Computed values

According to HSE06 on r2SCAN geometries, an O atom (bonded to 4 Zn; 3.70 Å from the defect) at interstitial H (charge -1; as a hydroxyl; nearest metals In at 2.4 Å, In at 2.5 Å, Zn at 2.6 Å, Zn at 2.8 Å and In at 3.0 Å) in a-In-Zn-O (cation ratio In:Zn = 1:3) (remark: such values missed their lab check; a learned potential made the glass; it may ionize in a larger cell; metals trap two of the electrons, and in HSE06 such forms are almost never as stable as charge +1) has a nuclear quadrupole coupling constant C_Q of ¹⁷O of 3.25 MHz. According to binary-encounter-Bethe (BEB) theory on G0W0 levels//ωB97X-D3(BJ), gaseous Cu(nacnac)(CNMe) (name: (N,N'-dimethyl-2,4-pentanediiminato)(methyl isocyanide)copper) (remark: not checked against measurements) has a total ionisation cross section σ_ion for 8 eV electrons of 0.668 Å², a total ionisation cross section σ_ion for 10 eV electrons of 1.84 Å², a total ionisation cross section σ_ion for 12 eV electrons of 3.31 Å², a total ionisation cross section σ_ion for 15 eV electrons of 6.66 Å², a total ionisation cross section σ_ion for 20 eV electrons of 13.9 Å² and a total ionisation cross section σ_ion for 30 eV electrons of 24.5 Å². At the PBEsol ΔSCF on r2SCAN+rVV10 geometries level, an F atom (bonded to Mo; one of 2 alike) of intact adsorbed MoF6 on hydroxylated (-111) facet of m-HfO2 bearing 2.3 terminal and 2.3 bridging OH groups plus 2.3 adsorbed H2O per nm² (areal coverage of 0.76 per square nanometer) (remark: its lab check passed, but had no case like this; a bond of the surface opens; less sure, as electrons probably drifted into a level that the hole pulls down) shows a F 1s core ionization energy (relative to the vacuum level of the surface with no adsorbate, calibrated using one experimental peak) of 689.61 eV. According to HSE06, substitutional Sc on the Y site (ScY) in cubic Y2O3 (energetically preferred configuration in each charge state) (remark: the supercell may bias an open shell's anisotropy; not checked against measurements) has a change in defect formation energy at -1.5% volumetric strain under hydrostatic deformation, charge state -1, Fermi level at the VBM of -64 meV, a change in defect formation energy at +1.5% volumetric strain under hydrostatic deformation, charge state -1, Fermi level at the VBM of 59 meV, a ΔEf at -2% biaxial strain in the (001) plane, lowest-energy defect orientation, q = -1, EF = E_VBM of -113 meV, a ΔEf at +2% biaxial strain in the (001) plane, lowest-energy defect orientation, q = -1, EF = E_VBM of 30 meV, a ΔE_form (-1% strain, uniaxial stress ∥ [110], q = -1, EF at VBM, most stable orientation) of -41 meV and a ΔE_form (+1% strain, uniaxial stress ∥ [110], q = -1, EF at VBM, most stable orientation) of -12 meV. At the rev-vdW-DF2 level, the band of the rock of CH3 bonded to C (mixed with the Hf-N stretch of N bonded to two C and Hf; symmetric N-C stretch of CH2 bonded to C and N; the 5th highest in wavenumber of 7 such; one mode per cell) at the reacting site after the step O-H* + Hf(NEt2)4 → O-Hf(NEt2)3* + HNEt2 on α-cristobalite SiO2(101) surface with 4.9 single silanol groups per nm² (in-plane cell area of 1.6 nm²) (remark: such values missed their lab check in r2SCAN+rVV10; the product may have lower forms) shows a harmonic frequency of 582 cm⁻¹. At the r2SCAN+rVV10//rev-vdW-DF2 level, the reaction Ir(CH2CHCHCH2)(Cp)* → Ir(CH2CHCHCH2)* + (Cp)* on Ir(111) precovered with 5.6 NH per nm² (in-plane cell area 1.61 nm²) (remark: the same calculation in rev-vdW-DF2 missed its lab check on clean surfaces' barriers; the layer has a lower arrangement that the search missed; counts from the reactant's rearranged layer; the top may be too high, as its layer is in a higher form than the reactant's; the search may have missed a lower arrangement of the layer; DFT didn't follow the whole path) shows an apparent activation barrier, referenced to the gas-phase reactant of 1.26 eV. According to DD-PBE0 on HSE06 geometries, the vacancy–Ge complex (VN–GeGa) in GaN (charge +1, spin 1/2, about C3v symmetry, nucleus: Ga with 3 N at 1.94 Å, 3.19 Å from the atom with the most spin, mean of 3 alike) has a CQ(⁶⁹Ga) of 45.0 MHz and an integrated spin magnetization in the atom's Voronoi volume of 0.088 electrons. According to CCSD(T)//ωB97X-D3(BJ), the gas-phase dissociative electron attachment e⁻ + PhNMe2 → C8H10N⁻ (SMILES [CH2]N(C)c1ccccc1) + H (parent molecule: N,N-dimethylaniline) (remark: not checked against measurements) has a reaction threshold energy from thermochemistry at 0 K of 3.55 eV. According to r²SCAN, the C–C complex (CP–CP) in InP (q = +2) (remark: leaves out electrons in basins with no nucleus) has an In Bader charge (one atom, 4.6 Å from the defect center) of 0.62 e, a mean Bader charge on 2 P atoms at 5.1 Å from the defect centre of -0.81 e and a P Bader charge (one atom, 5.8 Å from the defect center) of -0.82 e. According to r²SCAN, Ni_i in amorphous Zr2Al2O7 (average of the lowest-energy sites of the cells) (remark: not checked against measurements; a learned potential made the glass) has an ε(+2/+3) − Ev of 0.51 eV and an ε(+1/+2) − Ev of 2.39 eV. According to HSE06 (partly with r2SCAN force constants) + T-matrix and Boltzmann transport, substitutional As on the Se site (AsSe) in ZnSe (charge state -1, free-carrier scattering neglected, defect concentration 1 × 10²⁰ cm⁻³, T = 300 K, RTA) (remark: the same calculation in r2SCAN missed its lab check on dopants that give free carriers; the defect's scattering is probably a little low; the change in the bonds probably reaches beyond the atoms calculated) has a frequency at which the cumulative κL reaches 50% of its total of 1.4 THz and a mean free path below which phonons carry 50% of the heat of 100 nm. At the r2SCAN+rVV10 with HSE06 band edges level, interstitial Cl in Ge4SeS3 in P-1 (an ordered alloy) (remark: a lower state may be missing; a charge may not be stable) shows an ε(−1/+1) − Ev of 0.67 eV and an Ec − ε(−1/+1) of 0.95 eV.